Computed values

According to PET-MAD-S 1.6 (machine-learned potential), GaAl2PN4 (I-42m) (remark: doubtful: it relaxed to a cell whose proportions differ from the given one's by over 8%) has a ΔE<sub>f</sub> of -0.77 eV atom⁻¹. According to SevenNet-0 (machine-learned potential), Pt2Ga3 (P-3m1) (remark: doubtful: it relaxed to a cell whose proportions differ from the given one's by over 8%) has a ΔE<sub>f</sub> of -0.61 eV atom⁻¹. According to PET-OMat-S (machine-learned potential), PbCdSe2 (R-3m) has a ΔE<sub>f</sub> of -0.52 eV atom⁻¹. According to PET-MAD-S 1.6 (machine-learned potential), VTi<sub>2</sub>C<sub>3</sub> (I4/mmm, No. 139) has a ΔE<sub>f</sub> of -0.89 eV atom⁻¹. At the PET-OMat-S (machine-learned potential) level, MoPdSi2 (P4/mmm) shows a ΔE<sub>f</sub> of -0.26 eV atom⁻¹. According to DFT-PBE, NiRuHfSi<sub>2</sub> (I-4m2, No. 119) has a ΔE<sub>f</sub> of -0.72 eV atom⁻¹. According to DFT-PBEsol, TaNbC2 (P4/nmm) (2 + 2 superlattice) has a ΔE<sub>f</sub> of -0.66 eV atom⁻¹. At the DFT-r2SCAN level, Cu<sub>2</sub>Sn (I4/mmm, No. 139) shows a ΔE<sub>f</sub> of 0.13 eV atom⁻¹. At the DFT-PBE level, lanthanum(III) hydride (Fm-3m, No. 225) shows a ΔE<sub>f</sub> of -0.57 eV atom⁻¹. According to DFT-PBE, NbTiB (P3m1, No. 156) has a ΔE<sub>f</sub> of -0.25 eV atom⁻¹. At the DFT (LDA) level, dilithium cyanamide (I4/mmm, No. 139) shows a ΔE<sub>f</sub> of -0.85 eV atom⁻¹. According to DFT (LDA), Ga<sub>2</sub>InPAs<sub>2</sub> (I-4m2, No. 119) has a ΔE<sub>f</sub> of -0.29 eV atom⁻¹. At the DFT-r2SCAN level, B2 OsTi shows a ΔE<sub>f</sub> of -0.81 eV atom⁻¹. According to DFT (LDA), ordered Sc<sub>0.5</sub>In<sub>0.5</sub>N (R3m, No. 160) has a ΔE<sub>f</sub> of -1.10 eV atom⁻¹. At the PET-OMAD-S (machine-learned potential) level, HfTaVC2 (R3m) shows a ΔE<sub>f</sub> of -0.61 eV atom⁻¹. According to PW91, Ru<sub>2</sub>NbTi (P4/mmm, No. 123) (remark: doubtful: it includes the strain energy of another functional's geometry) has a ΔE<sub>f</sub> of -0.48 eV atom⁻¹.